DFT results

Within DFT (r2SCAN), monoclinic Ni2Co3Fe5 (C2/m, #12) is found to have a lattice constant a of 11.78 Å, a lattice parameter b of 4.053 Å, a lattice constant c of 4.916 Å, a ρ_calc of 8.342 g/cm³, a mean nearest-neighbor separation of 2.406 Å and a β (conventional cell) of 103.6 deg.
triclinic Ga8P5As3 (P1, #1) was studied in DFT (r2SCAN), where its lattice constant a equals 3.913 Å, its lattice parameter b equals 8.737 Å and its lattice constant c equals 10.35 Å.